We ran r²SCAN+rVV10 on Ta2Pt3Se4S4 (No. 55) and found that its shear modulus is 28 GPa and its E-modulus is 70 GPa.

When Ba2GdO3F (No. 129) is calculated with r²SCAN, the max. atomic moment is 6.81 μ_B, the saturation magnetisation μ_0M_s is 0.00 T and the ferromagnetic stabilization energy relative to the lowest competing magnetic order is -1 meV per magnetic atom.

We ran r²SCAN on Hf2ZrCN2 (No. 71) and found that its average volume per atom is 12 Å3/atom.

We ran r²SCAN+rVV10 on Cs2WO3 (No. 71) and found that its D_calc is 6.34 g/cm^3, its decomposition energy (negative if stable) is 265 meV/atom, its energy of cohesion is 4.92 eV/atom and its density of states at the Fermi level is 0.10 per eV per atom.

When Bi2Zr9N6 (No. 162) is calculated with r²SCAN, the magnetic moment per atom is 0.0 Bohr magnetons per atom.

We ran r²SCAN+rVV10 on Mg2CdTeSe2 (No. 36) and found that its average volume per atom is 29 Å3/atom.

We ran r²SCAN on PtCu2Be8Zn (P-4m2) and found that its shear modulus is 135 GPa and its E-modulus is 313 GPa.

When GeWO4 (No. 14) is calculated with GGA-PBEsol, the formation energy from the elements is -1.8 eV/atom.